monoclinic HfO$_{2}$ (space group P2$_{1}$/c), ($\mathrm{V_{O}}$ + $\mathrm{V_{O}}$) complex, charge -3, spin 1/2, on the O site with 4 Hf at a mean 2.20 Å and the O site with 4 Hf at a mean 2.20 Å, about Ci symmetry, nucleus: Hf with 6 O at 2.06 to 2.28 Å, 3.36 Å from the atom with the most spin, mean of 2 alike
functional: DFT-HSE06
remark: hardly checked against measurements for such a metal; the orbital term is left out, and may be large; the isotropic part lacks core polarization
principal ¹⁷⁷Hf hyperfine value (smallest in size): 30.7 MHz
principal ¹⁷⁷Hf hyperfine value (middle in size): 35.1 MHz
principal ¹⁷⁷Hf hyperfine value (largest in size): 40.5 MHz